Boron at the silicon position (B_Si) in Ru4GeSi3 (space group R3, No. 146) (on 1 of 12 sublattice sites) was studied in PBE (remark: doubtful: it includes the strain energy of another functional's geometry), where its energy of substitution equals 1.80 eV.
Within r²SCAN, sulfur at the nitrogen position (S_N) (next to 3 Mo and 3 Nb) in NbMo3C2N2 (space group P3m1, No. 156) (+1.2% biaxial strain in the (0001) plane, 1/8 doping) is found to have an energy of substitution of 1.48 eV.
Within PBE, antimony at the tin position (Sb_Sn) (site 1 of 2) in Sn3GeO8 (space group C2/m, No. 12) (on 1 of 12 sublattice sites) (remark: doubtful: it includes the strain energy of another functional's geometry) is found to have an energy of substitution of 1.41 eV.
Oxygen at the carbon position (O_C) in Ti2CN (space group R-3m, No. 166) (on 1 of 7 sublattice sites) was studied in AM05 (remark: doubtful: it includes the strain energy of another functional's geometry), where its energy of substitution equals -3.59 eV.
Within PBE+D3(BJ), a substitutional iodine impurity (I_Te) in trigonal Te (+1.2% biaxial strain in the (0001) plane, 1/27 doping) (remark: doubtful) is found to have an energy of substitution of -0.08 eV.
Within PBEsol, platinum at the iron position (Pt_Fe) in CsCl-type TiFe (on 1 of 16 sublattice sites) is found to have an energy of substitution of -0.43 eV.
Arsenic at the sulfur position (As_S) (site 2 of 3) in Zr2S3Se (space group P3m1, No. 156) (on 1 of 12 sublattice sites) was studied in PBE+D2 (remark: doubtful: it includes the strain energy of another functional's geometry), where its energy of substitution equals 2.25 eV.
Iodine at the tellurium position (I_Te) in a sheet of BiSbSe2Te (on 1 of 7 sublattice sites) was studied in PBEsol, where its energy of substitution equals -0.05 eV.
Within PBE, germanium at the arsenic position (Ge_As) in Al3PAs2 (space group Imm2, No. 44) (on 1 of 10 sublattice sites) is found to have an energy of substitution of 1.98 eV.
Arsenic at the antimony position (As_Sb) in aurostibite (AuSb2) (on 1 of 16 sublattice sites) was studied in optB88-vdW (remark: doubtful: it includes the strain energy of another functional's geometry), where its energy of substitution equals 0.19 eV.
Within PBEsol, manganese at the lithium position (Mn_Li) in LiNO3 (space group R-3c, No. 167) (on 1 of 8 sublattice sites) is found to have an energy of substitution of 3.05 eV.
Within LDA, aluminum at the silicon position (Al_Si) (next to 2 Ge and 2 Si) in SiGe (space group I-4m2, No. 119) (on 1 of 15 sublattice sites) is found to have an energy of substitution of 0.57 eV.
Within RPBE, bismuth at the antimony position (Bi_Sb) in Li2PtSb (space group F-43m, No. 216) (on 1 of 8 sublattice sites) (remark: doubtful: it includes the strain energy of another functional's geometry) is found to have an energy of substitution of 0.59 eV.
Within r2SCAN+rVV10, copper at the tin position (Cu_Sn) in Sn3PbSe4 (space group Pm-3m, No. 221) (on 1 of 12 sublattice sites) (remark: doubtful: it includes the strain energy of another functional's geometry) is found to have an energy of substitution of 1.28 eV.
Within PET-OMat-S (machine-learned potential), Cr substituting for Nb in SnNbS4 (space group P3m1) (1 in 4) (remark: doubtful: it includes the strain energy of another functional's geometry) is found to have an energy of substitution of 1.09 eV.
Sb substituting for Si in Pt4GeSi (space group C2/m) (1 in 4) was studied in PBE, where its energy of substitution equals 1.74 eV.
Ga substituting for Al (site 2 of 3) in MoAl5 (space group P6322) (1 in 30) was studied in r²SCAN, where its energy of substitution equals 0.46 eV.
Within PBE+SOC, arsenic at the silicon position (As_Si) (site 2 of 5) in SnSi5 (space group P3m1, No. 156) (on 1 of 20 sublattice sites) is found to have an energy of substitution of 0.34 eV.
Lanthanum at the hafnium position (La_Hf) in HfSnS2Se2 (space group Pm, No. 6) (on 1 of 4 sublattice sites) was studied in LDA (remark: doubtful: it includes the strain energy of another functional's geometry), where its energy of substitution equals -0.07 eV.
Within SevenNet-l3i5 (machine-learned potential), zinc at the indium position (Zn_In) in InAl3N4 (space group P3m1, No. 156) (on 1 of 4 sublattice sites) is found to have an energy of substitution of 0.18 eV.
Rb incorporated on the K sublattice in tetragonal KCuH$_3$ (space group I4/mcm, #140) (1 in 8) was studied in PBE (remark: doubtful: it includes the strain energy of another functional's geometry), where its energy of substitution equals 0.18 eV.
Bromine at the selenium position (Br_Se) (8-fold site) in Cu3Se2 (space group Cmm2, No. 35) (on 1 of 12 sublattice sites) was studied in PBEsol, where its energy of substitution equals 0.08 eV.
Indium at the germanium position (In_Ge) (site 1 of 2) in HfZrGe2O8 (space group C2, No. 5) (on 1 of 4 sublattice sites) was studied in r²SCAN, where its energy of substitution equals 2.90 eV.
Within vdW-DF, germanium at the gallium position (Ge_Ga) (site 2 of 6) in Ga6As5Bi (space group Cm, No. 8) (on 1 of 18 sublattice sites) (remark: doubtful: it includes the strain energy of another functional's geometry) is found to have an energy of substitution of 0.96 eV.